Computed values

F6PdSn (No. 148) / LDA / electronic DOS in a window of about ±0.4 eV centered on the Fermi energy: 0.607 states/eV per atom
Ti6Pb2O (P-3m1), Sn substituting for Pb, 1 in 6 / rMS-RPBEl / electronic DOS in a window of about ±0.4 eV centered on the Fermi energy: 0.975 states/eV per atom
Ba2AgGa4Ge3 (C222), Tl substituting for Ga (site 1 of 3), 1 in 12 / HISS / electronic DOS in a window of about ±0.4 eV centered on the Fermi energy: 0.271 states/eV per atom
Ca4AuGa3 (Pmm2) / r²SCAN / electronic DOS in a window of about ±0.4 eV centered on the Fermi energy: 0.614 states/eV per atom
Ga4PtSr2Zn3 (No. 115), neutral zinc vacancy (4-fold site), simulation box of 30 atoms / BEEF-vdW / electronic DOS in a window of about ±0.4 eV centered on the Fermi energy: 0.461 states/eV per atom
CoRu2 (No. 164) / PBEsol / electronic DOS in a window of about ±0.4 eV centered on the Fermi energy: 1.314 states/eV per atom / degree of spin polarisation around EF: -4.01 % / highest spin magnetic moment among all atomic sites: 0.866 μ_B
RuB2 (Pmmn) / LDA / electronic DOS in a window of about ±0.4 eV centered on the Fermi energy: 0.257 states/eV per atom
Ca5SbSn2 (No. 140), neutral interstitial oxygen, simulation box of 32 atoms / PBEsol / electronic DOS in a window of about ±0.4 eV centered on the Fermi energy: 0.314 states/eV per atom